DFT results

| Formula | Case | Theory | Remark | Result |
|---|---|---|---|---|
| gaseous Ta(NtBu)Br3 | name: tribromo(tert-butylimido)tantalum | B2GP-PLYP-D3(BJ)//ωB97X-D3(BJ) | not checked against measurements | VIE 9.57 eV; adiabatic IP 9.11 eV; EA_v 0.80 eV; adiabatic EA 1.18 eV; negative-ion vertical detachment energy 1.59 eV |
| elementary reaction SiH$_{4}$* → SiH$_{3}$* + H* on the Si-terminated (111) surface of C54-phase TiSi$_{2}$ at a preadsorbed Cl coverage of 7.3 nm⁻² | cell cross-section 1.36 nm^2 | harmonic transition-state theory on rev-vdW-DF2 | this method missed its lab check on clean surfaces' barriers; the surface itself rearranges; the layer rearranges into a lower form than its reference; an adsorbed state may be short-lived; the layer has a lower arrangement that the search missed; counts from the reactant's rearranged layer; the top may be too high, as its layer is in a higher form than the reactant's; may include a further rebuilding of the surface | base-10 logarithm of the per-site reverse rate constant in s⁻¹ at 300 °C and unit coverages 3.3 |